Computed values

1. bare Ni(111) surface, ordered monolayer of the amine C18H39N (R-NH2 → RNH2*, R = octadecyl), packing density 4.81 molecules/nm², 1 per supercell: r2SCAN+rVV10 on rev-vdW-DF2 geometries (remark: not checked against measurements; uncertain by about 0.2 μB) adsorption-induced change in the spin magnetic moment of the ferromagnetic slab -0.3 μB per molecule